Computed values

| Compound | Symmetry | System | Functional | Remark | Result |
|---|---|---|---|---|---|
| HfSe3 | P2_1/m, #11 | Ni_Se defect (site 1 of 3), substituted fraction x = 1/24 | rVV10 | - | DOS near EF (about ±0.4 eV) 0.234 states/eV per atom |
| ZnWO4(010) surface | P2_1/c, #14 | film 4.7 angstroms in thickness | r2SCAN+SOC | - | surface energy σ 0.49 J m-2 |
| CaFe2Si2 | I4/mmm, #139 | - | DFT-r2SCAN | - | magnetic moment per atom 0.81 μB/atom |
| ordered Sr2NiPt3Si3.5Ge0.5 | I-42m, #121 | - | DFT-HSE06 | - | calculated E_gap 0.00 eV |
| PtCu4(001) surface | I4/m, #87 | film 3.7 angstroms in thickness | DFT-r2SCAN | - | surface energy σ 1.79 J m-2 |
| PdNi3In6 | P3m1, #156 | - | BEEF-vdW | doubtful: it includes the strain energy of another functional's geometry | formation energy from the elements -0.18 eV per atom |
| BaAg2Bi2(100) surface | P4/nmm, #129 | film 7.4 angstroms in thickness | HSE12s | - | work function φ 4.13 eV |
| Cs2GeI4 | I4/mmm, #139 | Ge_I (q = 0) defect (next to 2 Ge), calculated in a cell of 35 atoms | DFT-r2SCAN | - | average nearest-neighbor outward relaxation at the defect site -0.381 Å; displacement d_max of the most displaced host atom 0.676 Å |